Simulation summary

| crystal | system | theory | remark | result |
|---|---|---|---|---|
| SiCl(CH₃)₃* → SiCl(CH₃)₂* + CH₃* on Ru(0001) | - | optB88-vdW//rev-vdW-DF2 | not checked against measurements | reaction energy relative to isolated adsorbed species, without coadsorbate interactions -0.87 eV |
| elementary step Al(CH₃)₃Cl* + * → Al(CH₃)₃* + Cl* on Mo(111) | - | rev-vdW-DF2 | this method puts whole depositions too far uphill | reaction energy relative to isolated adsorbed species, without coadsorbate interactions -1.60 eV |
| bare W(110) | reaction [C4H11OSi]* + Hf(NMe2)4 → NMe2* + [C4H11OSi]Hf(NMe2)3* (Hf(NMe2)4 = tetrakis(dimethylamido)hafnium) at a full inhibitor layer of methoxytrimethylsilane (bound by SiMe3(OMe) → SiC4H11O* + ½ H2; 2.7 per nm²), 1.48 nm² cell | rev-vdW-DF2//r2SCAN+rVV10 | not checked against measurements | reaction energy to the adsorbed products, relative to the separated reactants 0.92 eV |
| Al₂SiO₅ glass | reaction Si-O + HF → Si-F + H-O of one molecule with one Si-O bond, for one 1.64 Å bond taken as typical, with O (linking 1 Si and 1 Al at 129°) displaced from the attacked Si (4-fold coordinated by O) | r2SCAN on r2SCAN+rVV10 geometries | the same calculation in r2SCAN+rVV10 missed its lab check on reaction energies; a learned potential made the glass; the search is unsure in glasses with a metal; the molecule splits at another bond first | reaction energy relative to the gas-phase molecule and the pristine glass (negative = exothermic) 0.28 eV |
| a-HfO₂ (6.7 OH/nm²) | reaction O-H* + HfCl4 → O-HfCl3* + HCl at a full inhibitor layer of butylphosphonic acid (bound by BuPO3H2 + OH* → PC4H10O3* + H2O; 3.3 per nm²), less one molecule per cell,, cell footprint 1.19 nm² | ωB97M-V//r2SCAN+rVV10 | not checked against measurements; one patch of a glass that a learned potential made | overall reaction energy, separated reactants to separated products -1.49 eV |
| TiN(111) capped with a complete F layer in place of the next N layer | reaction Ru(tmm)(CO)3 → Ru(tmm)(CO)2* + CO (Ru(tmm)(CO)3 = tricarbonyl(trimethylenemethane)ruthenium), cell footprint 0.93 nm² | r2SCAN+rVV10 | not checked against measurements | overall reaction energy, separated reactants to separated products 1.36 eV |
| the reaction Ta(HN(CH3)2)N* → TaN* + HN(CH3)2* on N-terminated ε-TaN(10-11) | - | rev-vdW-DF2 | this method puts whole depositions too far uphill | reaction energy relative to isolated adsorbed species, without coadsorbate interactions -0.17 eV |
| the reaction Ir(CH2CHCH)(CO)3* → Ir(CO)3* + CH2CHCH* on Si-terminated IrSi(011) (axes b < a < c) | - | r2SCAN+rVV10//rev-vdW-DF2 | this method puts whole depositions too far uphill | reaction energy relative to isolated adsorbed species, without coadsorbate interactions -1.56 eV |
| the reaction Zn(iPr-amd)* → Zn* + iPr-amd* on Cu(111) | iPr-amd: N,N'-diisopropylacetamidinate | r2SCAN+rVV10//rev-vdW-DF2 | this method puts whole depositions too far uphill | reaction energy relative to isolated adsorbed species, without coadsorbate interactions 0.40 eV |
| amorphous Si₃N₄ surface with 4.3 NH₂ nm⁻² and 4.3 NH nm⁻² | reaction [C4H8O]* + Mo(CO)6 → [C4H8O]Mo(CO)5* + CO at a full inhibitor layer of butanal (bound by butanal → C4H8O*; 0.9 per nm²), cell footprint 1.16 nm² | rev-vdW-DF2//r2SCAN+rVV10 | not checked against measurements; its edge-sharing tetrahedra may be unusually reactive; one patch of a glass that a learned potential made; the slab has a lower form | reaction energy to the adsorbed products, relative to the separated reactants 1.46 eV |
| Ni–Cl bond cleavage in adsorbed NiCl on Ni(111), leaving Ni* and Cl* | - | rev-vdW-DF2 | this method puts whole depositions too far uphill | reaction energy relative to isolated adsorbed species, without coadsorbate interactions 0.01 eV |
| dissociation of adsorbed Al(CH₃)F into adsorbed Al(CH₃) and F on the Al/Ir-terminated IrAl(110) surface | - | RPBE//rev-vdW-DF2 | this method puts whole depositions too far uphill | reaction energy relative to isolated adsorbed species, without coadsorbate interactions 0.71 eV |